DFT results

Task: estimate the DFT (PBEsol) result for Pd₉Al₂In (space group Immm) (remark: doubtful: the cell and its end members may not have kept one structure).
Answer: energy of mixing from Pd3In and Pd3Al in the I4/mmm structure 3.129 meV/atom